Computed values

r²SCAN+rVV10 run on Hf₀.₅Zr₀.₅O₂ in the polar orthorhombic Pca2_1 structure with W replacing 6.25% of the cations and 3.12% of the cation sites left empty for charge compensation, fully relaxed (zero stress), one Zr₁₅Hf₁₄W₂O₆₄ SQS realization, single ferroelectric domain, Voigt axes 1 ∥ long lattice vector and 3 ∥ P counted from fluorite (remark: not checked against measurements) finished: piezoelectric charge constant d33 = -3.0 pm/V, piezoelectric charge constant d31 = -6.1 pm/V, piezoelectric charge constant d32 = -2.0 pm/V, piezoelectric charge constant d15 = -4.4 pm/V, piezoelectric charge constant d24 = 6.4 pm/V, d33,f piezo coefficient of a clamped thin film (c-axis direction) = -5.18 pm/V
DFT-LDA run on polar o-Hf₀.₅Zr₀.₅O₂ co-doped on the cation sublattice with Al (3.12%) and Ta (3.12%), fully relaxed (zero stress), one Hf₁₅Zr₁₅AlTaO₆₄ SQS realization, single ferroelectric domain, Voigt axes 1 ∥ long lattice vector and 3 ∥ P counted from fluorite (remark: not checked against measurements) finished: piezoelectric charge constant d33 = -2.9 pm/V, piezoelectric charge constant d31 = -2.0 pm/V, piezoelectric charge constant d32 = -2.2 pm/V, piezoelectric charge constant d15 = -2.5 pm/V, piezoelectric charge constant d24 = 8.6 pm/V, d33,f piezo coefficient of a clamped thin film (c-axis direction) = -4.32 pm/V
DFT (PBEsol) run on w-Al₀.₇₅Sc₀.₂₅N with 8.33% P on the anion sublattice, 0 GPa, Al₃₆Sc₁₂P₄N₄₄ quasirandom supercell, single configuration, one polar domain (remark: the same calculation in r2SCAN+rVV10 missed its lab check) finished: piezoelectric charge constant d33 = 16.0 pm/V, piezoelectric charge constant d31 = -5.5 pm/V, piezoelectric charge constant d15 = -2.5 pm/V, d33,f piezo coefficient of a clamped thin film (c-axis direction) = 10.57 pm/V
DFT-LDA run on polar orthorhombic (Pca21) ZrO₂ with Sb on 18.8% of the cation sites and compensating vacancies on 4.69% of the O sites, fully relaxed (zero stress), one Zr₂₆Sb₆O₆₁ SQS realization, single ferroelectric domain, Voigt axes 1 ∥ long lattice vector and 3 ∥ P counted from fluorite (remark: not checked against measurements; uncertain, as one strain is very soft) finished: piezoelectric charge constant d33 = -1.8 pm/V, piezoelectric charge constant d31 = -2.0 pm/V, piezoelectric charge constant d32 = -2.9 pm/V, piezoelectric charge constant d15 = -4.1 pm/V, piezoelectric charge constant d24 = 7.1 pm/V
HSE06 hybrid DFT run on wurtzite AlN with Li on 8.33% of the cation sites and Si on 16.7% of the cation sites, stress-free, one quasi-random Al36Si8Li4N48 cell, single domain (remark: the same calculation in r2SCAN+rVV10 missed its lab check) finished: piezoelectric charge constant d33 = 4.9 pm/V, piezoelectric charge constant d31 = -2.0 pm/V, piezoelectric charge constant d15 = -2.6 pm/V, d33,f piezo coefficient of a clamped thin film (c-axis direction) = 3.81 pm/V
HSE06 hybrid DFT run on polar orthorhombic (Pca21) HfO₂ with Lu on 12.5% of the cation sites and compensating vacancies on 3.12% of the O sites, fully relaxed (zero stress), one Hf₂₈Lu₄O₆₂ SQS realization, single ferroelectric domain, Voigt axes 1 ∥ long lattice vector and 3 ∥ P counted from fluorite (remark: not checked against measurements) finished: piezoelectric charge constant d33 = -0.5 pm/V, piezoelectric charge constant d31 = 0.5 pm/V, piezoelectric charge constant d32 = -2.4 pm/V, piezoelectric charge constant d15 = 2.2 pm/V, piezoelectric charge constant d24 = 7.4 pm/V, d33,f piezo coefficient of a clamped thin film (c-axis direction) = -1.14 pm/V
r2SCAN meta-GGA run on wurtzite-type AlN with erbium substituted on 4.17% of the cation sites, 0 GPa, Al₄₆Er₂N₄₈ quasirandom supercell, single configuration, one polar domain (remark: the same calculation in r2SCAN+rVV10 missed its lab check) finished: piezoelectric charge constant d33 = 5.7 pm/V, piezoelectric charge constant d31 = -2.4 pm/V, piezoelectric charge constant d15 = -2.8 pm/V, d33,f piezo coefficient of a clamped thin film (c-axis direction) = 4.28 pm/V
DFT (PBEsol) run on Be/Sn co-substituted wurtzite AlN with cation-site fractions of 16.7% Be and 16.7% Sn, 0 GPa, Al₃₂Be₈Sn₈N₄₈ quasirandom supercell, single configuration, one polar domain (remark: the same calculation in r2SCAN+rVV10 missed its lab check) finished: piezoelectric charge constant d33 = 6.3 pm/V, piezoelectric charge constant d31 = -2.7 pm/V, piezoelectric charge constant d15 = -3.4 pm/V, d33,f piezo coefficient of a clamped thin film (c-axis direction) = 4.57 pm/V
HSE06 hybrid DFT run on wurtzite-type Al₀.₆₇Sc₀.₃₃N with yttrium substituted on 4.17% of the cation sites, 0 GPa, Al₃₀Sc₁₆Y₂N₄₈ quasirandom supercell, single configuration, one polar domain (remark: the same calculation in r2SCAN+rVV10 missed its lab check) finished: piezoelectric charge constant d33 = 26.5 pm/V, piezoelectric charge constant d31 = -9.5 pm/V, piezoelectric charge constant d15 = -2.3 pm/V, d33,f piezo coefficient of a clamped thin film (c-axis direction) = 13.54 pm/V
r2SCAN meta-GGA run on wurtzite-structure GaN with 6.25% cation-site occupancy by germanium and 2.08% charge-compensating metal-site vacancies, 0 GPa, Ga₄₄Ge₃N₄₈ quasirandom supercell, single configuration, one polar domain (remark: the same calculation in r2SCAN+rVV10 missed its lab check) finished: piezoelectric charge constant d33 = 2.6 pm/V, piezoelectric charge constant d31 = -1.3 pm/V, piezoelectric charge constant d15 = -3.0 pm/V, d33,f piezo coefficient of a clamped thin film (c-axis direction) = 1.94 pm/V
DFT (PBEsol) run on polar orthorhombic (Pca21) HfO2 with Sn on 3.12% of the cation sites, stress-free, one quasi-random Hf31SnO64 cell, single domain, axis 1 the long one and 3 along the polarization as counted from fluorite (remark: not checked against measurements) finished: piezoelectric charge constant d33 = -2.2 pm/V, piezoelectric charge constant d31 = -3.2 pm/V, piezoelectric charge constant d32 = -1.7 pm/V, piezoelectric charge constant d15 = -3.0 pm/V, piezoelectric charge constant d24 = 7.0 pm/V, d33,f piezo coefficient of a clamped thin film (c-axis direction) = -3.69 pm/V
DFT-LDA run on Mg/Si co-substituted wurtzite AlN with cation-site fractions of 4.17% Mg and 4.17% Si, 0 GPa, Al₄₄Mg₂Si₂N₄₈ quasirandom supercell, single configuration, one polar domain (remark: the same calculation in r2SCAN+rVV10 missed its lab check) finished: piezoelectric charge constant d33 = 6.0 pm/V, piezoelectric charge constant d31 = -2.5 pm/V, piezoelectric charge constant d15 = -3.2 pm/V, d33,f piezo coefficient of a clamped thin film (c-axis direction) = 4.48 pm/V
HSE06 hybrid DFT run on polar orthorhombic (Pca21) ZrO2 with Gd on 12.5% of the cation sites and compensating vacancies on 3.12% of the O sites, stress-free, one quasi-random Zr28Gd4O62 cell, single domain, axis 1 the long one and 3 along the polarization as counted from fluorite (remark: not checked against measurements; a more distorted form of the stress-free polar phase is lower) finished: piezoelectric charge constant d33 = -1.1 pm/V, piezoelectric charge constant d31 = -1.1 pm/V, piezoelectric charge constant d32 = -2.1 pm/V, piezoelectric charge constant d15 = -0.8 pm/V, piezoelectric charge constant d24 = 10.2 pm/V, d33,f piezo coefficient of a clamped thin film (c-axis direction) = -2.09 pm/V
DFT (PBEsol) run on polar o-ZrO₂ co-doped on the cation sublattice with Al (3.12%) and Ta (3.12%), fully relaxed (zero stress), one Zr₃₀AlTaO₆₄ SQS realization, single ferroelectric domain, Voigt axes 1 ∥ long lattice vector and 3 ∥ P counted from fluorite (remark: not checked against measurements) finished: piezoelectric charge constant d33 = -2.5 pm/V, piezoelectric charge constant d31 = -3.8 pm/V, piezoelectric charge constant d32 = -3.0 pm/V, piezoelectric charge constant d15 = -4.1 pm/V, piezoelectric charge constant d24 = 10.7 pm/V, d33,f piezo coefficient of a clamped thin film (c-axis direction) = -4.55 pm/V
DFT (PBEsol) run on hexagonal wurtzite AlN containing lanthanum on 8.33% of cation sites, arranged as whole columns along [0001], fully relaxed Al₄₄La₄N₄₈ supercell, single-domain (remark: the same calculation in r2SCAN+rVV10 missed its lab check) finished: piezoelectric charge constant d33 = 4.3 pm/V, piezoelectric charge constant d31 = -2.1 pm/V, piezoelectric charge constant d15 = -5.8 pm/V, d33,f piezo coefficient of a clamped thin film (c-axis direction) = 3.16 pm/V
DFT-LDA run on Na/Al co-substituted wurtzite ZnO with cation-site fractions of 4.17% Na and 4.17% Al, 0 GPa, Zn₄₄Na₂Al₂O₄₈ quasirandom supercell, single configuration, one polar domain (remark: the same calculation in r2SCAN+rVV10 missed its lab check) finished: piezoelectric charge constant d33 = 11.8 pm/V, piezoelectric charge constant d31 = -5.9 pm/V, piezoelectric charge constant d15 = -13.6 pm/V, d33,f piezo coefficient of a clamped thin film (c-axis direction) = 5.68 pm/V